Calculated properties

Sc6SiSe5, (010) film, about 12 Å thick ({110} on the underlying cubic axes), with Al for the outermost Sc by DFT-PBEsol -> work function Φ 4.55 eV